Simulation summary

compound & case & theory & remark & ¹⁷O a_iso [MHz] & ¹⁷O hyperfine principal value (smallest in magnitude) [MHz] & principal ¹⁷O HFCC (middle in magnitude) [MHz] & ¹⁷O hyperfine coupling Azz (largest-magnitude principal value) [MHz] \\
\hline
a-InGaZnO4 (low density, 5.24 g/cc) & O atom (neighbours Ga at 1.84 Å (which has 3 O), Ga at 1.85 Å (4 O), Zn at 2.13 Å (4 O); 3.4 Å from the defect) at an O vacancy holding one H (charge 0; as H on metal; the missing O was bonded to 2 Ga and 1 Zn; nearest metals Zn at 1.6 Å, Ga at 1.9 Å, Ga at 2.7 Å, Zn at 2.8 Å and Zn at 3.6 Å) & LAK on r2SCAN geometries & not checked against measurements; a learned potential made the glass; this form is never the stable one in HSE06 & -43.4 & -31.8 & -32.1 & -66.4 \\
amorphous In-Ga-O with In:Ga = 2:1 & O atom (neighbours Ga at 1.87 Å (which has 3 O), In at 2.14 Å (5 O), In at 2.25 Å (5 O), In at 2.33 Å (6 O); 2.59 Å from the defect) at an O vacancy (charge +1; the missing O was bonded to 2 In and 1 Ga; nearest metals Ga at 1.8 Å, In at 2.1 Å, In at 2.3 Å, In at 3.2 Å and Ga at 3.3 Å) & LAK on r2SCAN geometries & not checked against measurements; a learned potential made the glass; the structure isn't a minimum in HSE06; it may ionize in a larger cell; this form is never the stable one in HSE06 & -68.4 & -58.4 & -58.7 & -88.1 \\
amorphous In-Ga-Zn-O (In:Ga:Zn = 5:1:6) & O atom (neighbours Zn at 2.05 Å (which has 4 O), In at 2.15 Å (6 O), In at 2.20 Å (5 O), In at 2.31 Å (5 O); 3.27 Å from the defect) at an O vacancy holding one H (charge 0; as H on metal; the missing O was bonded to 1 In, 1 Ga and 2 Zn; nearest metals Ga at 1.6 Å, In at 2.0 Å, Zn at 2.6 Å, Zn at 2.7 Å and Zn at 2.7 Å) & r²SCAN & not checked against measurements; a learned potential made the glass; it may ionize in a larger cell; this form is never the stable one in HSE06 & -56.7 & -47.0 & -47.1 & -76.0 \\
amorphous In-Ga-Zn-O (In:Ga:Zn = 1:4:1) & O atom (neighbours Ga at 1.99 Å (which has 4 O), Zn at 2.09 Å (4 O), In at 2.17 Å (5 O), Ga at 2.24 Å (6 O), In at 2.58 Å (5 O); 2.97 Å from the defect) at an O vacancy holding one H (charge 0; as H on metal; the missing O was bonded to 1 In, 1 Ga and 1 Zn; nearest metals In at 1.9 Å, Ga at 1.9 Å, Zn at 2.3 Å, Ga at 3.5 Å and Ga at 3.7 Å) & HSE06 on r2SCAN geometries & not checked against measurements; a learned potential made the glass; it may ionize in a larger cell; this form is never the stable one in HSE06 & -150 & -137 & -139 & -174 \\
amorphous In-Ga-Zn-O (In:Ga:Zn = 2:1:3) & O atom (neighbours Zn at 2.06 Å (which has 4 O), In at 2.20 Å (5 O), In at 2.24 Å (5 O), In at 2.53 Å (6 O), In at 2.54 Å (6 O); 2.89 Å from the defect) at an O vacancy with one H 2.1 Å away (charge 0; as H on metal; the missing O was bonded to 2 In, 1 Ga and 1 Zn; the metals nearest to the vacant site are In at 1.7 Å, In at 1.8 Å, Ga at 2.5 Å, Zn at 2.6 Å and Zn at 3.2 Å) & LAK on r2SCAN geometries & not checked against measurements; a learned potential made the glass; this form is never the stable one in HSE06 & -31.9 & -22.4 & -22.5 & -50.8 \\
amorphous In-Ga-O with In:Ga = 3:1 & O atom (neighbours Ga at 1.89 Å (which has 4 O), Ga at 1.91 Å (3 O), In at 2.38 Å (6 O), In at 2.44 Å (7 O); 3.16 Å from the defect) at an O vacancy with one H 2.6 Å away (charge 0; as H on metal; the missing O was bonded to 2 In and 1 Ga; the metals nearest to the vacant site are Ga at 1.9 Å, In at 2.3 Å, In at 2.3 Å, Ga at 3.0 Å and In at 3.4 Å) & LAK on r2SCAN geometries & not checked against measurements; a learned potential made the glass; this form is never the stable one in HSE06 & -41.9 & -31.5 & -31.6 & -62.6 \\
amorphous In-Ga-Zn-O (In:Ga:Zn = 4:1:1) & O atom (neighbours In at 2.04 Å (which has 5 O), In at 2.13 Å (5 O), In at 2.30 Å (6 O); 3.77 Å from the defect) at an O vacancy holding one H (charge 0; as H on metal; the missing O was bonded to 3 In; nearest metals Ga at 2.0 Å, In at 2.3 Å, In at 2.3 Å, In at 2.6 Å and In at 3.7 Å) & LAK on r2SCAN geometries & not checked against measurements; a learned potential made the glass; the structure isn't a minimum in HSE06; it may ionize in a larger cell; this form is never the stable one in HSE06 & -55.5 & -41.3 & -42.0 & -83.3 \\
amorphous Ga-Zn-O with Ga:Zn = 1:2 & O atom (neighbours Ga at 1.84 Å (which has 4 O), Ga at 1.88 Å (3 O), Ga at 1.92 Å (4 O); 3.19 Å from the defect) at an O vacancy holding one H (charge 0; as H on metal; the missing O was bonded to 1 Ga and 2 Zn; nearest metals Zn at 1.2 Å, Ga at 1.7 Å, Zn at 2.5 Å, Zn at 3.3 Å and Ga at 3.4 Å) & LAK on r2SCAN geometries & not checked against measurements; a learned potential made the glass; it may ionize in a larger cell; this form is never the stable one in HSE06 & -36.0 & -28.3 & -28.4 & -51.2 \\